{"formula": "Al2B4N5As", "sg": "P3m1", "xc": "PBE+D3(BJ)", "mass density [g/cc]": 3.151, "mean distance to the closest neighbouring atom [Å]": 1.684, "cell length a [Å]": 2.591, "lattice parameter c [Å]": 21.95, "mean As-site bond distance (CN = 6) [Å]": 2.591}
{"formula": "BaTiO3", "sg": "Amm2", "case": "+2.4% biaxial strain in the (001) plane", "experiment": "unstrained BaTiO3 (tetragonal, P4mm): smallest direct gap = 3.13 eV (single crystal, 298 K, from k^2 extrapolation, optical absorption edge)", "xc": "PBE0", "calculated smallest direct gap [eV]": 4.746}